{"formula": "Cd3ZnS3Te", "sg": "Pm", "case": "+0.5% biaxial strain in the (010) plane", "xc": "r2SCAN", "average volume per atom [Å³/atom]": 26.2}
{"formula": "TlSbF4", "sg": "C2", "case": "+1% biaxial strain in the (001) plane", "xc": "MACE-MPA-0 (machine-learned potential)", "lowest zone-center optical phonon frequency (negative if imaginary) [cm^-1]": 32.99}